{"formula": "Ag2Zn2AlGaTe6", "sg": "P1", "case": "at 3 GPa", "xc": "r2SCAN", "volume [Å³ per atom]": 28.4}
{"formula": "WAu5", "sg": "Cmmm, No. 65", "xc": "r2SCAN", "remark": "without LO-TO splitting", "top optical phonon [cm⁻¹]": 146}
{"formula": "MgAgCl3", "sg": "P-31m, No. 162", "xc": "PET-MAD-S 1.6 (machine-learned potential)", "energy of formation [eV per atom]": -1.53}
{"formula": "VTi3", "sg": "Fm-3m, No. 225", "xc": "vdW-DF2", "remark": "doubtful", "volume [Å³ per atom]": 17.0}